DFT results

Task: estimate the PET-OMat-S (machine-learned potential) result for HfZrZn2Ga4 (I4/mmm).
Answer: bulk modulus 99 GPa